| Crystal | Space group | System | Functional | Remark | Result |
|---|---|---|---|---|---|
| InxGa1−xSb (x = 0.3125)/In0.125Al0.875As0.4375Sb0.5625 heterojunction, coherently strained to (001)-oriented In0.125Al0.875Sb | - | - | HSE06 + spin-orbit coupling | - | Ec(second layer) - Ec(first layer) 0.400 eV; Ev(first layer) - Ev(second layer) 0.479 eV; computed band gap Eg of the first layer 0.299 eV; computed band gap Eg of the second layer 1.18 eV |
| monolayer PtSeTe stacked on monolayer PtSSe | - | - | r2SCAN+rVV10 | - | binding energy between the layers 14.9 meV/Å²; interlayer distance 3.63 Å; dipole-induced potential step at the interface -0.138 eV |
| CdSe(000-1)–Ti5Si3 interface | - | - | r2SCAN | - | γ_int -0.113 J/m2 |
| SnS(100) (Pnma)/MoTe2(0001) (P6_3/mmc) heterojunction | - | - | r2SCAN+rVV10 with HSE06 band edges | - | Ev(film) - Ev(substrate) 0.364 eV; Ec(film) - Ec(substrate) 0.384 eV |
| InxGa1−xAs (x = 0.375)/InxAl1−xP (x = 0.625) heterojunction, coherently strained to (001)-oriented In0.375Ga0.625As | - | - | HSE06 + spin-orbit coupling | - | Ec(second layer) - Ec(first layer) 0.765 eV; Ev(first layer) - Ev(second layer) 0.577 eV; computed band gap Eg of the first layer 0.743 eV; computed band gap Eg of the second layer 2.08 eV |
| ZnSe(110) (F-43m) on a CaO(100) (Fm-3m) substrate | - | - | r2SCAN+rVV10 | - | work of separation per unit area 0.440 J/m2; shortest interfacial contact distance 1.96 Å; interfacial dipole shift 1.51 eV |
| CuO3Ta | C2/m, No. 12 | partner: Au(111) | r2SCAN+rVV10 | - | work of adhesion to Au(111) (r2SCAN+rVV10) 0.81 J/m2 |
| Nb2CS2/single-layer SnO | - | - | r2SCAN+rVV10 with HSE06 band edges | this method failed a lab check: a barrier's change between two contacts, against spectra | n-type SBH 3.05 eV; p-type SBH 0.937 eV |
| InxAl1−xAs (x = 0.75)/AlAs1−xSbx (x = 0.75) heterojunction, coherently strained to (001)-oriented In0.875Al0.125As | - | - | HSE06 + spin-orbit coupling | - | Ec(second layer) - Ec(first layer) 0.916 eV; Ev(first layer) - Ev(second layer) -0.208 eV; computed band gap Eg of the first layer 0.766 eV; computed band gap Eg of the second layer 1.47 eV |
| Fm-3m LuS(100) on Fm-3m CdF2(111) | - | - | r2SCAN+rVV10 with HSE06 band edges | this method failed a lab check: a barrier's change between two metals on one substrate | n-type SBH 0.0471 eV; p-type SBH 5.18 eV |
| KSmS2(0001) (R-3m)/Ba3W2O9(11-23) (R-3c) heterojunction | - | - | r2SCAN+rVV10 with HSE06 band edges | 4f levels left out | Ev(film) - Ev(substrate) 3.18 eV; Ec(film) - Ec(substrate) 1.35 eV |
| Ga2Y | P6/mmm, No. 191 | - | r2SCAN | - | energy liberated by reaction with solid Al 0.00 eV per Al atom; weight gain in the first step of aluminum uptake 0.0 % |
| Ag4Au2Ca4O9 | P-3, No. 147 | non-spin-polarized | r2SCAN | - | volume 14.8 A^3/atom |
| HfO2(11-1) (P2_1/c)/P(010) (Cmce) heterojunction | - | - | r2SCAN+rVV10 with HSE06 band edges | - | Ev(film) - Ev(substrate) -3.24 eV; Ec(film) - Ec(substrate) 2.03 eV |
| InxGa1−xAs (x = 0.3125)/In0.375Al0.3125Ga0.3125As heterojunction, coherently strained to (001)-oriented In0.25Al0.75As | - | - | HSE06 + spin-orbit coupling | - | Ec(second layer) - Ec(first layer) 0.311 eV; Ev(first layer) - Ev(second layer) 0.168 eV; computed band gap Eg of the first layer 0.801 eV; computed band gap Eg of the second layer 1.28 eV |
| 4H-SiC covered by Be2Y2O5 | - | - | r2SCAN with hybrid band edges | a learned potential made the glass; this method failed a lab check: barrier for electrons | conduction band offset (CBO, barrier for electrons) 0.983 eV |
| ZrS2(0001) (P-3m1) on an As2S3(010) (P2_1/c) substrate | - | - | r2SCAN+rVV10 | - | work of separation per unit area 0.232 J/m2; shortest interfacial contact distance 3.24 Å; interfacial dipole shift 0.0676 eV |
| Al with Ti in solid solution (600 K) | - | - | r2SCAN | - | solute misfit volume 0.867 Å^3 |
| NdTe(100) (Fm-3m) contact to SrSe(100) (Fm-3m) | - | - | r2SCAN+rVV10 with HSE06 band edges | this method failed a lab check: a barrier's change between two metals on one substrate; 4f levels left out | n-type SBH 0.225 eV; p-type SBH 2.72 eV |
| TiW | Pm-3m | - | r2SCAN | - | volume 15.8 A^3/atom |
| Ga2O3(0001) (R-3c) on a TeO3(0001) (R-3c) substrate | - | - | r2SCAN+rVV10 | - | work of separation per unit area 2.95 J/m2; shortest interfacial contact distance 1.83 Å; interfacial dipole shift -0.107 eV |
| Fe6NSi2 | I4/mmm, No. 139 | - | r2SCAN | - | formation energy from the elements -0.10 eV per atom |
| β-(InxGa1−x)2O3 (x = 0.125)/β-(AlxIn1−x)2O3 (x = 0.75) heterojunction, coherently strained to (−201)-oriented β-In0.25Ga1.75O3 | - | - | a dielectric-dependent hybrid + spin-orbit coupling | - | Ec(second layer) - Ec(first layer) 1.04 eV; computed band gap Eg of the first layer 4.76 eV; computed band gap Eg of the second layer 6.06 eV |
| AlF3(01-12) (R-3c)/GaF3(01-12) (R-3c) heterojunction | - | - | r2SCAN+rVV10 with HSE06 band edges | - | Ev(film) - Ev(substrate) 0.216 eV; Ec(film) - Ec(substrate) 3.20 eV |
| NbSi2(10-10) (P6_222) contact to Na2S5(110) (Pnma) | - | - | r2SCAN+rVV10 with HSE06 band edges | this method failed a lab check: a barrier's change between two metals on one substrate | n-type SBH 1.34 eV; p-type SBH 1.44 eV |
| Fm-3m BaO(100) on P41212 TeO2(100) | - | - | r2SCAN+rVV10 | - | work of separation per unit area 0.909 J/m2; shortest interfacial contact distance 1.90 Å; interfacial dipole shift -1.47 eV |
| F-43m AlAs(110) on R-3m Ba3V2O8(01-12) | - | - | r2SCAN+rVV10 | - | work of separation per unit area 1.31 J/m2; shortest interfacial contact distance 1.85 Å; interfacial dipole shift 2.59 eV |
| monolayer MoO3 stacked on monolayer BiOBr | - | - | HSE06 with r2SCAN's spin-orbit shift | - | computed band gap Eg of the bottom layer 3.08 eV; computed band gap Eg of the top layer 3.04 eV |
| InxGa1−xN (x = 0.375)/In0.3125Al0.125Ga0.5625N heterojunction, coherently strained to (10−10)-oriented In0.375Ga0.625N | - | - | HSE06 + spin-orbit coupling | - | Ec(second layer) - Ec(first layer) 0.236 eV; computed band gap Eg of the first layer 1.88 eV; computed band gap Eg of the second layer 2.09 eV |
| C2Nb6P3Sn | P-6m2, No. 187 | - | r2SCAN | - | formation energy from the elements -0.84 eV per atom |
| IrO2(101) (P4_2/mnm) on a LaAlO3(0001) (R-3c) substrate, lattice match 4 | - | - | r2SCAN+rVV10 | - | shortest interfacial contact distance 2.00 Å; interfacial dipole shift 2.14 eV |
| P63mc ZnO(11-20) on Cm ScAl3N4(010) [wurtzite (11-20)] | - | - | r2SCAN+rVV10 | - | work of separation per unit area 3.83 J/m2; shortest interfacial contact distance 1.84 Å; interfacial dipole shift 0.804 eV |